LuO₆RbSe₂ in P6₃mc was studied in r2SCAN, where its Se–O nearest-neighbor distance equals 1.69 Å, its Lu–O nearest-neighbor distance equals 2.18 Å and its Rb–O nearest-neighbor distance equals 3.07 Å.
Within r2SCAN+U+rVV10, orthorhombic copper germanate is found to have a Ge–O nearest-neighbor distance of 1.74 Å and a Cu–O nearest-neighbor distance of 1.94 Å.
Within r2SCAN+U+rVV10, Cl₈Fe₂PdRb in C2/m is found to have a Fe–Cl nearest-neighbor distance of 2.19 Å, a Pd–Cl nearest-neighbor distance of 2.42 Å and a Rb–Cl nearest-neighbor distance of 3.26 Å.
Within r2SCAN, CuPt₃Y₂ in P6₃/mmc is found to have a Pt–Cu nearest-neighbor distance of 2.61 Å and an Y–Pt nearest-neighbor distance of 3.01 Å.
Na₅O₅V in Pbcm was studied in r2SCAN, where its V–O nearest-neighbor distance equals 1.71 Å and its Na–O nearest-neighbor distance equals 2.23 Å.
Within r2SCAN, PZnZr₂ in Amm2 is found to have a Zn–P nearest-neighbor distance of 2.44 Å, a Zr–P nearest-neighbor distance of 2.74 Å and a Zr–Zn nearest-neighbor distance of 2.74 Å.
Al₄CoSc₅ in P4/mmm was studied in r2SCAN, where its Sc–Co nearest-neighbor distance equals 2.76 Å and its Sc–Al nearest-neighbor distance equals 2.92 Å.
Within r2SCAN+U, Ag₂CeCl₆Na in P2₁/c is found to have an Ag–Cl nearest-neighbor distance of 2.58 Å, a Na–Cl nearest-neighbor distance of 2.72 Å and a Ce–Cl nearest-neighbor distance of 2.75 Å.